| formula | space group | system | functional | remark | result |
|---|---|---|---|---|---|
| Ni atom inserted into amorphous SiBCN containing 8% H | - | q = 0, average of the lowest-energy sites of the cells | r2SCAN | not checked against measurements; the glass is a bond-switching model; the guest binds to a flaw of the glass in some cells; the glass settled further in some cells | solution energy (against bulk Ni) 0.30 eV; solution energy (against a free Ni atom) -4.29 eV |
| wet-etch step in which HBr in water breaks the Al-N bond of the AlN cluster model Al(OH)2(H2O)-NH2 | - | route starting with metal binding of the new group, in 1 M pre-associated etchant with 3 extra explicit solvent waters | PBE0-D3(BJ)/SMD//B3LYP-D4 | this method missed its lab check; includes the metal's uptake of water; the metal may hold too few waters | Gibbs energy of the reactant complex relative to the separated reactants (25 °C) -20.3 kJ/mol; Gibbs energy of the first transition state relative to the separated reactants (Al-Br forms and H transfer, 25 °C) -4.8 kJ/mol; Gibbs energy of the intermediate relative to the separated reactants (with the bond whole and a new group other than water on the metal, 25 °C) -3.9 kJ/mol; Gibbs energy of the second transition state relative to the separated reactants (Al-N breaks, 25 °C) 36.2 kJ/mol; Gibbs energy of the product complex relative to the separated reactants (25 °C) -19.3 kJ/mol |
| diffusive transport of silicon along the Σ3[1-10](112) symmetric tilt GB in rhodium (fcc) | - | - | RPBE | the same calculation in r2SCAN missed its lab check | migration barrier of the pair of substitutional Si and a vacancy on Rh sites (along [1-10]) 0.81 eV; migration barrier of the pair of substitutional Si and a vacancy on Rh sites (along [11-1]) 0.85 eV; migration barrier of the Si interstitial or interstitialcy (along [1-10]) 1.27 eV; migration barrier of the Si interstitial or interstitialcy (along [11-1]) 2.16 eV |
| bare surface of amorphous InGaZnO4 | - | band of the symmetric C-H stretch of CH3 bonded to Ga (one mode per cell) at the reacting site before the step AlMe2* → AlMe* + Me* (earlier: AlMe3 monomer dissociates at its bond to Me), 1.2 nm² per periodic cell | rev-vdW-DF2 | such values missed their lab check in r2SCAN+rVV10; one small patch, and a learned potential made the glass | harmonic wavenumber 2952 cm-1 |
| amorphous GaZnO_x (Ga/Zn = 5/1) | - | O atom (bonded to 3 Ga; 3.59 Å from the defect) at an O vacancy holding one H (charge -1; as H on metal; the missing O was bonded to 3 Ga; nearest metals Ga at 1.5 Å, Ga at 1.5 Å, Ga at 1.8 Å, Ga at 3.3 Å and Ga at 3.5 Å) | r2SCAN | such values missed their lab check; a learned potential made the glass; metals trap two of the electrons | quadrupole coupling C_Q of ¹⁷O 4.61 MHz; field-gradient asymmetry η 0.42 |
| hafnium zirconium oxide HfZrO4 | Pc, #7 | oxygen vacancy defect next to a tantalum-for-hafnium substitution, polar orthorhombic phase, Hf and Zr in alternate (001) planes, charge 0, spin 1/2, on the O site with 2 Hf and 2 Zr at a mean 2.19 Å, about C1 symmetry, nucleus: O with 2 Zr at 2.02 to 2.18 Å and 1 Hf at 2.08 Å, 3.5 Å from the atom with the most spin | DD-PBE0 on HSE06 geometries | - | isotropic ¹⁷O hyperfine coupling a -12.1 MHz; axial ¹⁷O hyperfine coupling b (A∥ = a + 2b) -2.61 MHz; quadrupole coupling eQVzz/h of ¹⁷O 1.68 MHz; net spin on the atom (in its Voronoi cell) 0.034 electrons |
| wurtzite GaN | P6_3mc, #186 | molybdenum in an interstitial position, charge +2, spin 1, about Cs symmetry, nucleus: N with 4 Ga at 1.99 to 2.06 Å and 1 Mo at 2.25 Å, 2.25 Å from the atom with the most spin, mean of 2 alike | r2SCAN on HSE06 geometries | - | quadrupole coupling eQVzz/h of ¹⁴N -0.57 MHz; net spin on the atom (in its Voronoi cell) 0.062 electrons |
| clean (100) surface of MgO | - | surface Mg atom (bonded to 3 O, and to F of the adsorbate; 0.6 Å above the adsorbate-free surface's top heavy atom) beside reacted XeF2 (split into Xe (with no bond to the surface) and 2 × F (on Mg)), at a coverage of 0.71/nm² | r2SCAN ΔSCF on r2SCAN+rVV10 geometries | its lab check passed, but had no case like this; other products may be lower | core-level Mg 2p3/2 binding-energy shift (relative to the substrate's own line) 1.23 eV; initial-state part of the Mg 2p3/2 shift (relative to the substrate's own line) 0.81 eV; final-state (screening) part of the Mg 2p3/2 shift (relative to the substrate's own line) 0.42 eV |